We ran r2SCAN+U on Ba8Ca8Mo7TeF56 (P1) (remark: the magnetic order is undecided) and found that its net magnetic moment μ is 0.3 μB/atom.
We ran r²SCAN on DyBiSe3 (Pnma) and found that its ion-clamped dielectric constant (r²SCAN) is 10.83.
When MgCd4Te5 (I-4m2) is calculated with r2SCAN+rVV10, the atomic volume is 34 Å³/atom.
When GeP4Se8 (F-43m) is calculated with r2SCAN+rVV10, the heat of formation is 0.0 eV/atom.
When ordered Ga0.75Al0.25Sb (P-43m) is calculated with r2SCAN+rVV10, the rigidity modulus is 34 GPa and the Young's modulus (Y) is 85 GPa.
We ran BEEF-vdW, on RPBE's structures on the (1 0 1) surface of Ti2Si (I4/mcm) and found that its H adsorption energy (BEEF-vdW) is -0.99 eV.
When the (1 0 0) surface of In4GeS4 (Pa-3) is calculated with r²SCAN, the E_surf is 0.6 J/m^2.
When Sc3Al5O12 (Ia-3d) is calculated with DFT-LDA, the heat of formation is -3.6 eV/atom.
We ran r²SCAN on V36Rh17PdC18 (P-6m2) and found that its atomic volume is 11 Å³/atom.
When lithiowodginite (LiTa3O8) is calculated with HSE, the computed electronic band gap is 5.0 eV.
When Ti5Cu3 (P4/mmm) is calculated with r2SCAN+rVV10, the Wulff shape elongation is 1 and the Wulff-averaged surface energy is 2.27 J/m^2.
When RbNaSe2O7 (P-1) is calculated with DD-r2SCANH with spin-orbit coupling, the smallest vertical gap relative to the band gap E_g, both from DD-r2SCANH is 0.04 eV.